Calculated properties

In2AlP3 (space group Cc) was studied in derived from a search for surface states (r2SCAN+rVV10) (remark: may differ on a face or cut of like energy), where its share of the crystal's semilocal gap that the face keeps equals 82 %.